Calculated properties

At the PBE0-D3(BJ)/SMD//B3LYP-D4 level, the aqueous cleavage of the Si-Si bond of Si(OH)3-SiH3 (a cluster model of silicon) by F⁻ (4 further explicit waters, etchant at 1 mol/L, associative path) (remark: this method missed its lab check) shows a Gibbs energy barrier at 25 °C (largest rise from the reactants or any minimum reached first) of 45.7 kJ/mol and a log10 of the Eyring rate per bond in s⁻¹ (25 °C, 1 mol/L of etchant) of 4.8.

At the ωB97M-V/SMD//B3LYP-D4 level, Ge-Ge scission by HF$_2$⁻(aq) (Ge model cluster: Ge(GeH$_3$)$_2$F-GeH$_3$) (3 extra explicit H2O, [etchant] = 1 M, associative pathway) (remark: this method missed its lab check; ωB97M-V's barriers for Ge and SiGe are far above those from measured etch rates) shows a Gibbs energy barrier at 25 °C (largest rise from the reactants or any minimum reached first) of 123.5 kJ/mol, a log10 of the Eyring rate per bond in s⁻¹ (25 °C, 1 mol/L of etchant) of -8.8 and a log10 of the second-order Eyring rate constant per bond in L mol⁻¹ s⁻¹ (25 °C, dilute limit) of -8.8.

At the ωB97M-V/C-PCM//B3LYP-D4 level, aqueous-phase scission of the silicon–germanium bond in SiH(SiH$_3$)$_2$-GeH$_3$ (a molecular model for SiGe) by the HF$_2$⁻ ion (3 extra explicit H2O, [etchant] = 1 M, associative pathway) (remark: this method missed its lab check; a lower path may exist; ωB97M-V's barriers for Ge and SiGe are far above those from measured etch rates) shows a Gibbs energy barrier at 25 °C (largest rise from the reactants or any minimum reached first) of 108.8 kJ/mol and a log10 of the Eyring rate per bond in s⁻¹ (25 °C, 1 mol/L of etchant) of -6.3.

According to r²SCAN-D4/SMD//B3LYP-D4, Si(CH$_3$)$_2$(OH)–OSi(OH)$_3$ + HF·H$_3$O⁺ (aqueous Si–O cleavage, low-k OSG cluster model) (3 additional explicit water molecules, 1 M preassociated etchant, direct pathway without adduct formation) (remark: this method missed its lab check; a lower path may exist) has a Gibbs energy barrier at 25 °C (largest rise from the reactants or any minimum reached first) of 72.3 kJ/mol and a log10 of the Eyring rate per bond in s⁻¹ (25 °C, 1 mol/L of preassociated etchant) of 0.1.

According to ωB97M-V/C-PCM//B3LYP-D4, Ge–H oxidation in Ge(SiH$_3$)$_2$F–H (SiGe model cluster) by HO$_2$⁻(aq) (extra explicit H2O: 3, etchant: 1 mol/L, reaction type: multistep oxidation) (remark: this method missed its lab check; probably too high, as this functional overestimates saddles with a long O-O bond; ωB97M-V's barriers for Ge and SiGe are far above those from measured etch rates) has a Gibbs energy barrier at 25 °C (largest rise from the reactants or any minimum reached first) of 114.8 kJ/mol and a log10 of the Eyring rate per bond in s⁻¹ (25 °C, 1 mol/L of etchant) of -7.3.

According to ωB97M-V/SMD//B3LYP-D4, the F⁻-assisted Si–Ge hydrolysis step in the aqueous etching of SiGe (modeled by the Si(GeH$_3$)(OH)$_2$-GeH$_3$ cluster) (3 additional explicit water molecules, 1 M etchant, direct pathway without adduct formation) (remark: this method missed its lab check; ωB97M-V's barriers for Ge and SiGe are far above those from measured etch rates) has a Gibbs energy barrier at 25 °C (largest rise from the reactants or any minimum reached first) of 58.3 kJ/mol, a log10 of the Eyring rate per bond in s⁻¹ (25 °C, 1 mol/L of etchant) of 2.6 and a log10 of the second-order Eyring rate constant per bond in L mol⁻¹ s⁻¹ (25 °C, dilute limit) of 2.6.

At the ωB97M-V/C-PCM//B3LYP-D4 level, the O–O-preserving pathway for Ti–N cleavage by H$_2$O$_2$(aq) in a Ti(OH)$_3$-NHTi(OH)$_3$ cluster representing the oxidized surface of titanium nitride (3 additional explicit water molecules, 1 M etchant, pathway in which the metal first binds the incoming group) (remark: this method missed its lab check; the metal has fewer neighbors than in many solids, so may react far more easily than its film; the metal may hold too few waters; ωB97M-V's barriers on metals are below measured ones; forms with a further bridge, which can be much lower, were left out) shows a Gibbs energy barrier at 25 °C (largest rise from the reactants or any minimum reached first) of 56.8 kJ/mol and a log10 of the Eyring rate per bond in s⁻¹ (25 °C, 1 mol/L of etchant) of 2.8.

According to ωB97M-V/C-PCM//B3LYP-D4, the cleavage of the Si–N bond of the silicon nitride cluster model SiF$_3$-NH$_2$ by HF in aqueous solution (associative alternative to the lowest reaction path identified, at 1 M etchant with 3 more explicit waters) (remark: this method missed its lab check; a structure keeps a stray imaginary mode; ωB97M-V's Si-N barriers are far below those from measured etch rates) has a Gibbs energy barrier at 25 °C (largest rise from the reactants or any minimum reached first) of 75.9 kJ/mol.